PtGe (P63/mmc)
functional: PBEsol
remark: doubtful: it includes the strain energy of another functional's geometry
total-energy difference E − E_Pnma: 52.85 meV atom⁻¹

Ca2SiO4 (P-3m1)
functional: LDA
remark: doubtful: it includes the strain energy of another functional's geometry
total-energy difference E − E_Pnma: 133.2 meV atom⁻¹